Crystal; System; Functional; Remark; Energy of the conduction valley at K relative to the band edge (undoped host) [eV]; Change on doping in the energy of the conduction valley at K relative to the band edge [eV]; Depth of the valence valley at K below the valence band edge (undoped host) [eV]; Change on doping in the depth of the valence valley at K below the valence band edge [eV]
MoTe2 (2H polytype, P63/mmc) containing 4.1×10²⁰ V atoms per cm³ on 3.12% of its Mo lattice sites; layered bulk crystal, periodic neutral dopants, pristine r2SCAN+rVV10 cell, no SOC; TASK on r2SCAN+rVV10 geometries; not checked against measurements; 0.027; -0.002; 0.038; -0.021
MoTe2 (2H polytype, P63/mmc) containing 5.4×10²⁰ Nb atoms per cm³ on 4.17% of its Mo lattice sites; layered bulk crystal, periodic neutral dopants, pristine r2SCAN+rVV10 cell, no SOC; TASK on r2SCAN+rVV10 geometries; not checked against measurements; 0.027; 0.018; 0.038; -0.023